First-principles data

compound, case, functional, remark, result
gaseous Ti(OtBu)2⁻, "doublet, anion of: bis(tert-butoxo)titanium", ωB97X-D3(BJ), -, Ti-O distance (center to ligand) 1.848 Å; O-Ti-O angle 179 degrees
"hydroxyl-terminated α-Al₂O₃(0001), 15.3 bridging OH per nm²", "reaction O-H* + ZrCl4 → O-ZrCl3* + HCl (first ligand exchange), lateral cell area of 1.37 nm²", rev-vdW-DF2//r2SCAN+rVV10, not checked against measurements, "adsorption energy before reaction (negative if bound) -2.40 eV; reaction energy (from the separated reactants to the separated products, at the best site found) -1.64 eV"